First-principles data

N diffusion along the Σ9 (114)[1-10] symmetric tilt grain boundary in bcc Mo was studied in RPBE (remark: the same calculation in r2SCAN missed its lab check), where its total activation energy for diffusion along [1-10] equals 1.16 eV, its total activation energy for diffusion along [22-1] equals 2.60 eV, its activation energy in the easiest direction minus the bulk value equals 0.48 eV and its effective boundary activation energy with segregation, Qgb + E_seg, minus the bulk activation energy (lowest-Q direction) equals -1.55 eV.

Within PBEsol, Cl migration along the fcc Cu Σ11 (332)[1-10] symmetric tilt GB (remark: the same calculation in r2SCAN missed its lab check) is found to have a total activation energy for diffusion along [1-10] of 0.92 eV, a total activation energy for diffusion along [11-3] of 1.53 eV, an activation energy in the easiest direction minus the bulk value of -0.67 eV and an effective boundary activation energy with segregation, Qgb + E_seg, minus the bulk activation energy (lowest-Q direction) of -1.52 eV.